Computed values

Formula & Symmetry & System & Theory & Remark & Result \\
\hline
FePt3Cd2 & P4/mmm, #123 & - & GGA-PBEsol & - & N(E) within ~0.2 eV of E_F 0.543 states/eV per atom; near-E_F spin polarization -44.85 %; isotropic shear modulus μ (Hill approximation) 63.58 GPa; Hill-averaged Young's modulus 170.9 GPa; stiffness matrix element C11 272.9 GPa; stiffness matrix element C12 110.7 GPa \\
ordered In0.8Al0.2P0.2Sb0.8 & R3m, #160 & - & rMS-RPBEl & - & N(E) within ~0.2 eV of E_F 0.037 states/eV per atom \\
VSe & Cmcm, #63 & +1.5% uniaxial strain along [010] & HSE & - & magnetic moment 0.00 μ_B/atom \\
W2SSeTe2 & P3m1 & - & r²SCAN0 & - & calculated E_gap 1.63 eV \\
W5V3 & Cmmm & - & MACE-MPA-0 (machine-learned potential) & - & B_0 314 GPa \\
LaAu2CdGa2 & P-3m1, #164 & +1.5% uniaxial strain along [0001] & GGA-PBEsol & doubtful & energy difference ΔE with respect to the unstrained lattice 0.935 meV atom⁻¹ \\
Sn2SeSO10 & C2, #5 & at 4.5 GPa & SCAN & - & calculated E_gap 3.17 eV \\
AgInSe2 & P4_2/m, #84 & - & r²SCAN & - & directionally averaged hole effective mass (harmonic mean) 0.823 m0 \\